Simulation summary

* Ta3Mo4 (space group R-3m): r2SCAN e-ph resistivity at 300 K (I ∥ ab) 4.884 uOhm cm, phonon resistivity ρph parallel to c at T = 300 K 6.028 uOhm cm, λep 0.213, electron mean free path at 300 K 19.27 nm
* Cr2 Sn1 (space group I4/mmm): PBEsol frequency of the lowest Γ-point optical mode (negative values denote imaginary frequencies) 172.5 cm⁻¹
* Mg2Zn3S3Te2 (space group R3m): PBEsol (remark: doubtful: the gap is so narrow that the bands may be inverted) hole effective mass (harmonic mean over directions) 0.293 m_e
* Al2 Ru1 (space group I4/mmm), +1.5% uniaxial strain along [001]: N12 volume 13.7 Å³ per atom